| compound | space group | theory | result | measured |
|---|---|---|---|---|
| AgBS$_{2}$ | I$\bar{4}$2d | an optimally tuned hybrid (PBE-based) | tuned short-range exact-exchange admixture 25.9 %; spread of the WF selected for tuning 2.05 Å² | - |
| O$_{5}$V$_{2}$ | C2/m | r²SCAN | formation energy -2.43 eV atom⁻¹ | O5V2 (Pmmn): formation enthalpy = -1550.2 kJ/mol (298 K) |